{"formula": "elementary step CH3NH2* + * → CH3* + NH2* on Ni(111)", "xc": "optB88-vdW//rev-vdW-DF2", "remark": "not checked against measurements", "surface reaction energy ΔE, each adsorbate in its own cell [eV]": 0.07}
{"formula": "amorphous HfO2 with 6.7×10¹⁴ OH/cm²", "case": "reaction O-H* + HfCp2Me2 → O-Hf(C5H5)Me2* + CpH (HfCp2Me2 = bis(cyclopentadienyl)dimethylhafnium) at a full inhibitor layer of bis(dimethylamino)dimethylsilane (bound by SiMe2(NMe2)2 + H* → SiC4H12N* + C2H7N; 1.7 per nm²), less one molecule per cell,, supercell area 1.19 nm², p_gas = 10 Pa", "xc": "transition-state theory on rev-vdW-DF2//r²SCAN+rVV10", "remark": "not checked against measurements; from a constrained structure, not a true saddle; includes a rearrangement of the surface; one patch of a glass that a learned potential made; with estimated vibrations", "log10(net TOF / s⁻¹) at 150 °C, without competing reactions": -13.8, "log10(net TOF / s⁻¹) at 250 °C, without competing reactions": -11.7, "log10(net TOF / s⁻¹) at 350 °C, without competing reactions": -10.2}
{"formula": "the gas-phase ion-pair formation e⁻ + SiCl2(OH)2 → SiCl2(OH)⁺ + OH⁻ + e⁻", "xc": "CCSD(T)//ωB97X-D3(BJ)", "remark": "not checked against measurements", "thermochemical threshold Eth(0 K) [eV]": 11.41}
{"formula": "PSG with a cation fraction P/(P + Si) of 1/9 (model Si32P4O74)", "case": "reaction Si-O + HF → Si-F + H-O of one molecule with one Si-O bond, breaking one 1.62 Å bond, chosen for its low saddle-point energy, between an attacked Si with 4 O ligands and a leaving O linking 2 Si at an angle of 132°", "xc": "r²SCAN+rVV10", "remark": "the glass is a bond-switching model", "theoretical band gap at Γ of the host cell before the molecule is added [eV]": 5.85, "theoretical reactant-state energy gap of the cell at the Gamma point (molecule alongside) [eV]": 5.88, "theoretical Eg (Γ point, TS) [eV]": 5.81, "theoretical zone-centre energy gap of the cell at the product geometry [eV]": 5.89}
{"formula": "pristine Mo(110)", "case": "full inhibitor layer of benzoic acid (bound by PhCOOH → C7H5O2* + ½ H2), 1.54 nm² supercell, coverage of 2.0 molecules/nm²", "xc": "optB88-vdW//r²SCAN+rVV10", "remark": "r2SCAN+rVV10 missed its lab check on layers' densities and losses", "mean energy of reaction per molecule [eV]": -4.11, "reaction energy of re-inserting the least stable molecule into the layer [eV]": -4.59}
{"formula": "gas-phase reaction GeH2I2 → GeH2I + I", "xc": "PBE0-D3(BJ)", "interatomic distance from germanium to the iodine atom of the leaving ligand in the reactant [Å]": 2.505, "total Wiberg-Mayer bond order to the leaving ligand": 0.98, "compliance-based force constant of the bond that breaks [N/m]": 172, "q_Bader(LG), reactant (LG = leaving group) [e]": -0.34, "vertical electronic dissociation energy (unrelaxed fragments) [kJ/mol]": 297}
{"formula": "Cl-covered Ge(001)-2×1", "case": "reaction H(g) + Cl* → HCl(g) (abstraction by a radical) at a surface Ge atom, 2.56 nm² cell", "xc": "HSE06-D3(BJ)//r²SCAN+rVV10", "remark": "not checked against measurements", "adsorption energy of the reactant before it reacts (negative values mean binding) [eV]": -0.02, "reaction energy after desorption of the gaseous product, relative to the separated reactants [eV]": -0.86, "reaction energy ΔE, separated reactants → adsorbed products (before desorption) [eV]": -1.14, "E_des of the gaseous product [eV]": 0.28}
{"formula": "Hf0.5Zr0.5O2:Sc (Pca2₁, 6.25% cation-site substitution, 1.56% of O sites vacant for charge balance)", "case": "(001) thin film, in-plane biaxial strain +2%, one Hf15Zr15Sc2O63 quasirandom supercell, homogeneous ferroelectric switching with the path passing through the tetragonal polymorph", "xc": "r²SCAN+rVV10", "remark": "the tetragonal structure is distorted", "mean displacement of the anion sublattice relative to the cation sublattice [Å]": 0.504, "average effective charge carried by an anion during switching [e]": -1.87}